Simulation summary

Within r2SCAN, a vanadium substitutional on Ti (site 1 of 2) in titanium trialuminide [I4/mmm] (12.5% V) is found to have a density of states within about 0.4 eV of the Fermi level of 0.366 states/eV per atom.
In substituting for Mo in A15 Mo3Ge [Pm-3n] (1 in 24) was studied in r2SCAN+SOC, where its density of states within about 0.4 eV of the Fermi level equals 0.507 states/eV per atom.
Within r2SCAN+SOC, a Ru substitutional on vanadium in CoV₃ [Pm3̄n] (1 in 24) is found to have a density of states within about 0.4 eV of the Fermi level of 1.010 states/eV per atom.
Within mBEEF, Pd3Se [P1] is found to have a density of states within about 0.4 eV of the Fermi level of 0.451 states/eV per atom.
Within PBEsol, a Pb substitutional on Zr (site 1 of 2) in TaZr₄Hf₃N₈ [R3̄m] (1 in 8) is found to have a density of states within about 0.4 eV of the Fermi level of 0.334 states/eV per atom.
Within r2SCAN, a Mo substitutional on Cr in ordered Hf₀.₅Zr₀.₅Cr₂ [F4̄3m] (1 in 16) is found to have a density of states within about 0.4 eV of the Fermi level of 0.716 states/eV per atom.
Within LDA, Ge substituting for Si (site 1 of 2) in CaLaAg4Si4 [P4/mmm] (1 in 16) is found to have a density of states within about 0.4 eV of the Fermi level of 0.267 states/eV per atom.
MgAg5Zn2 [I4/mcm] was studied in r2SCAN+SOC, where its density of states within about 0.4 eV of the Fermi level equals 0.259 states/eV per atom.